Calculated properties

Task: estimate the HSE06 on r²SCAN geometries result for an O atom (bonded to 4 In; 3.36 Å from the defect) (the higher in coupling of 2 such) at an O vacancy with one H 2.1 Å away (charge -1; as H on metal; the missing O was bonded to 3 In; the metals nearest to the vacant site are In at 1.6 Å, In at 1.8 Å, In at 2.1 Å, In at 3.6 Å and In at 3.8 Å) in amorphous form of In2O3 (remark: such values missed their lab check; a learned potential made the glass; it may ionize in a larger cell; metals trap two of the electrons, and in HSE06 such forms are almost never as stable as charge +1).
Answer: electric quadrupole coupling constant C_Q of the O-17 nucleus -0.89 MHz

Task: estimate the r²SCAN result for V (Im-3m) (under uniaxial tension along [111], all other stress components relaxed) (remark: past the first instability in r2SCAN).
Answer: stiffness of the softest long-wavelength acoustic mode at a tensile strain of 27.5% -1.0 GPa, stiffness of the softest long-wavelength acoustic mode at a tensile strain of 30% -9.3 GPa and stiffness of the softest long-wavelength acoustic mode at a tensile strain of 35% -24.3 GPa

Q: What does transition-state theory with Eckart tunneling on CCSD(T)//ωB97X-D3(BJ) give for AlH(CH3)Cl + H2 → AlH2Cl + CH4 (gas-phase protonolysis) (remark: the same calculation in ωB97M-V missed its lab check on rates)?
A: The log10 k_HPL at 100 °C (k in cm³/molecule/s) is -30.1, the log10 k_HPL at 200 °C (k in cm³/molecule/s) is -26.5, the log10 k_HPL at 300 °C (k in cm³/molecule/s) is -24.1 and the log10 k_HPL at 400 °C (k in cm³/molecule/s) is -22.3.

Q: What does r²SCAN on HSE06 geometries give for a sodium–sodium defect pair (Na_{Mg}–Na_{Mg}) in MgO (charge -1, spin 1/2, about C2v symmetry, nucleus: Na with 6 O at 2.21 to 2.30 Å, part of the defect, 2.3 Å from the atom with the most spin, mean of 2 alike) (remark: HSE06, which gave the structure, may spread the hole too far)?
A: The C_Q(²³Na) is 2.30 MHz and the N↑ − N↓ in the atom's Voronoi cell is 0.002 electrons.

Q: What does HSE06 give for La on Hf's site next to W on Hf's site in monoclinic HfO2 (P21/c) (charge +2, spin 1/2, about C1 symmetry, nucleus: O with 3 Hf at 2.04 to 2.14 Å, 2.83 Å from the atom with the most spin) (remark: the sign means little, as η is near 1)?
A: The ¹⁷O quadrupolar coupling constant C_Q is 0.72 MHz and the η is 0.95.

Task: estimate the rev-vdW-DF2 result for Ni(CO)(ads) on NiSi2(111) with Si termination and a precoverage of 10.4 Si/nm² (supercell area of 1.15 nm²).
Answer: closest Ni(ads)–Si(surf) contact 2.38 angstrom, shortest adsorbate-surface Ni-Ni bond length 2.42 angstrom, Ni–C bond length in the adsorbate 1.76 angstrom and C–O bond length in the adsorbate 1.16 angstrom

Task: estimate the PBE0-D3(BJ)//ωB97X-D3(BJ) result for the gas-phase reaction HfCp2Cl2 + cyclo[OSiH2OSiH2] → Hf(OSiH2OSiH2(cyclo[CHCHCHCHCH]))CpCl2 (second reactant: a molecular model of a siloxane ring of two Si; surface modeled: silica) (remark: not checked against measurements).
Answer: enthalpy of the singlet transition state relative to the separated reactants at 298 K 49.8 kJ/mol

Q: What does r²SCAN+rVV10 give for a neutral S atom on Si's site in clean Si(001)-2×1 at an in-plane strain of +1.5% (2.44 nm² supercell) (remark: includes a rearrangement of the surface; its electronic state is in doubt; the reference's carrier lies at the surface, so it depends on that one's depth)?
A: The mean bond length of S to its host neighbors in the third layer, inter-row site is 2.37 angstrom.

Q: What does G0W0@ωB97X-D3(BJ)//ωB97X-D3(BJ) give for gaseous TeMe(CF3) (name: methyl(trifluoromethyl)tellurium) (remark: not checked against measurements)?
A: The IE of occupied level 2, numbered from the top with degenerate levels merged is 11.3 eV, the IE of occupied level 3, numbered from the top with degenerate levels merged is 12.2 eV, the IE of occupied level 4, numbered from the top with degenerate levels merged is 15.1 eV, the IE of occupied level 5, numbered from the top with degenerate levels merged is 15.2 eV, the IE of occupied level 6, numbered from the top with degenerate levels merged is 15.7 eV and the IE of occupied level 7, numbered from the top with degenerate levels merged is 16.8 eV.

Q: What does rev-vdW-DF2//r²SCAN+rVV10 give for the ligand transfer F* + AlCl(CH3)2 → CH3* + AlFCl(CH3), which hands CH3 to a top In atom (originally bonded to 6 F; already with 1 CH3 in place of as many F) on InF3(01-12) (1.17 nm² cell) (remark: not checked against measurements; other bonds change too)?
A: The ΔE (separated reactants → separated products) is -0.26 eV, the ΔE from separated reactants to adsorbed products, prior to desorption is -1.80 eV and the E_des of the gaseous product is 1.54 eV.

Task: estimate the LAK on r²SCAN+rVV10 geometries result for HfS2 (P-3m1) with 5.56% of the S sites occupied by N (1.7×10²¹ cm⁻³) (layered bulk, neutral dopants in a periodic supercell, undoped r2SCAN+rVV10 lattice parameters, without SOC) (remark: not checked against measurements).
Answer: valence band maximum relative to the Fermi level in the undoped crystal with the same hole density and a uniform neutralising background 0.268 eV

Q: What does r²SCAN give for interstitial H in amorphous In-Ti oxide (In:Ti = 5:1) (mean over sites) (remark: a learned potential made the glass; not checked against measurements; the RPA puts such levels lower in energy; single trapped electrons weren't searched, and may be lower in hybrids)?
A: The charge transition level ε(+1/-1) below the CBM with the -1 state restricted to the hydride is -1.03 eV.

Q: What does r²SCAN+rVV10 give for the etch step (*NH)2(*O)Si(OH) + HF(g) + NH3(g) → (*NH)2(*O)SiF + H2O(g) + NH3(g) (HF replacing OH, with NH3 as the proton's relay) on amorphous Si2N2O terminated with 1.7 NH2, 3.4 OH and 3.4 NH groups per nm² (Si site with initial bond lengths Si-O 1.62, 1.66 Å and Si-N 1.70, 1.73 Å, breaking the 1.62 Å bond, 1.18 nm² cell) (remark: not checked against measurements; a proton is already shared or passed in the adsorbed state; one patch of a glass that a learned potential made; one site of one small amorphous model; the surface is metastable, as it has a lower form)?
A: The energy of co-adsorption of both molecules prior to reaction (exothermic negative) is -1.86 eV.

Q: What does optB88-vdW//rev-vdW-DF2 give for SiF2N(CH3)2 adsorbed on Si-terminated Mo5Si3(110) (remark: the same calculation in rev-vdW-DF2 missed its lab check)?
A: The formation energy with respect to gaseous CH4, NH3, SiH4, HF and H2 is -2.70 eV.

Q: What does HSE06 + a hydrogenic model with r²SCAN's band mass give for interstitial F in galena (PbS) (Fm-3m) (remark: a lower state may be missing; spin-orbit coupling matters here, and is left out; this method missed its lab check)?
A: The acceptor ionization energy (1-/0) is 0.00 eV and the E_CBM - E(1-/0) is 0.80 eV.

Task: estimate the RPBE//r²SCAN+rVV10 result for the reaction O-Fe(C5H5)* + H2S → O-Fe(SH)* + CpH (co-reactant's ligand exchange; following O-H* + FeCp2 → O-Fe(C5H5)* + CpH; the grafted Fe is bonded to one O and one OH of the surface) on α-cristobalite SiO2(101) terminated by 4.9 non-geminal single silanol groups per nm² (1.63 nm² supercell) (remark: not checked against measurements).
Answer: reactant adsorption energy (negative if bound) 0.01 eV, energy of the separated products relative to the separated reactants -0.13 eV, energy change from the separated reactants to the separated products, at the energetically preferred site found -0.24 eV, energy of the adsorbed products relative to the separated reactants, before desorption -0.28 eV and product desorption energy 0.16 eV

Q: What does r²SCAN on PBEsol geometries give for randomly placed Ta atoms on Zr sites in ZrN (Fm-3m) (defect-to-lattice-site ratio 12.0:100, corresponding to 24% of the zirconium positions)?
A: The approx. Zr share of PDOS(E_F) is 51 %, the approx. N share of PDOS(E_F) is 17 % and the approx. Ta share of PDOS(E_F) is 31 %.

Task: estimate the PBE0-D3(BJ)//ωB97X-D3(BJ) result for the gas-phase protolysis Cu(P(CH3)3)Cp + CH3OH → Cu(P(CH3)3)(CH3O) + CpH (remark: the same calculation in ωB97M-V missed its lab check on activation energies; the saddle lies below the separated products).
Answer: enthalpy of the singlet transition state relative to the separated reactants at 298 K 47.5 kJ/mol

Q: What does DD-PBE0 on HSE06 geometries give for Rh on Si's site in beta-Si3N4 (P63/m) (charge -2, spin 3/2, about Cs symmetry, nucleus: N with 3 Si at 1.70 to 1.75 Å, 4.53 Å from the atom with the most spin, mean of 2 alike)?
A: The isotropic ¹⁴N hfcc is 1.32 MHz, the dipolar hyperfine coupling T of ¹⁴N (A∥ = A_iso + 2T) is 0.14 MHz, the ¹⁴N quadrupole coupling constant e²qQ/h is -2.05 MHz and the N↑ − N↓ in the atom's Voronoi cell is 0.006 electrons.

Task: estimate the ωB97M-V/SMD//B3LYP-D4 result for the aqueous oxidation of the Si-Si bond of SiH2(NH2)-SiH3 (a cluster model of silicon-rich nitride) by peracetic acid (3 additional explicit water molecules, 1 M etchant, stepwise oxidation) (remark: this method missed its lab check; no saddle was found, so a constrained structure stands in for it).
Answer: ΔE_elec of TS1 (Si-O formation) vs. separated reactants -33.8 kJ/mol

Q: What does PBE0-D3(BJ)/SMD//B3LYP-D4 give for cleavage of the Si–O bond of Si(CH3)(OH)2–OSi(OH)3, a molecular model of a low-κ organosilicate dielectric, by a pair of HF molecules in water (associative route in 1 M pre-associated etchant with 3 extra explicit solvent waters) (remark: this method missed its lab check)?
A: The G_rel of the reactant complex (RC) at 25 °C, with the infinitely separated reactants set to zero is 10.4 kJ/mol, the G(TS1) − G(separated reactants) for Si–F formation at 25 °C is 68.7 kJ/mol, the G(adduct intermediate) − G(separated reactants) at 25 °C is 57.4 kJ/mol and the product-complex free energy at 25 °C, referenced to the free reactants is 5.0 kJ/mol.

Q: What does PBEsol (partly with r²SCAN force constants) + T-matrix and Boltzmann transport give for a magnesium dopant on a gallium site in corundum-type Ga2O3 (q = +1, defect density 1×10²⁰ cm⁻³, without phonon-carrier scattering) (remark: the same calculation in r2SCAN missed its lab check on dopants that give free carriers; the defect's scattering is probably a little low)?
A: The κ_lat perpendicular to c at 300 K is 12.9 W/m·K and the κ_ph(300 K) along c is 13.5 W/m·K.

Q: What does optB88-vdW//rev-vdW-DF2 give for the reaction Rh(MeCp)(chd)* → Rh(cyclo[C(CH2)CHCHCHCH])(chd)* + H* on Rh(211) precovered with 11.2 H per nm² (1.78 nm² cell, chd: 1,3-cyclohexadiene) (remark: the same calculation in rev-vdW-DF2 missed its lab check on clean surfaces' barriers; an adsorbate's ring lies on the surface, and has nearly left its metal; the saddle has no imaginary mode on a rigid slab)?
A: The forward activation barrier from the adsorbed reactant is 0.78 eV.

Q: What does RPBE on rescaled r²SCAN geometries give for one additional O atom incorporated in an amorphous Ti38B25N37 matrix (1 cell, minimum-energy site, neighbor distances d(Ti) = 1.91, 1.94, 2.05, 2.07 Å, excl. ZPE) (remark: not checked against measurements; a cell of the glass isn't fully settled; a learned potential made the glass)?
A: The solution energy E_sol at the lowest-energy site (per atom, referenced to triplet O2 gas) is -3.95 eV.